formula & symmetry & case & theory & C displacement from the ideal lattice site [Å] \\
\hline
wurtzite AlN & No. 186 & C$_{\mathrm{Al}}$ center, neutral, 1 unpaired electron, C relaxed off the site & DFT (r2SCAN) & 0.59 \\
zinc-blende InAs & F-43m & C on In's site, charge +1 & DFT (r2SCAN) & 0.01 \\
monoclinic ZrO2 & P21/c & C on Zr's site, neutral, C relaxed off the site, like an interstitial beside a vacancy & DFT (r2SCAN) & 1.32 \\
ZB InP & - & C$_{\mathrm{P}}$ center, charge -1 & DFT (r2SCAN) & 0.00 \\
BN & F-43m & C on B's site, charge +1 & DFT (r2SCAN) & 0.00 \\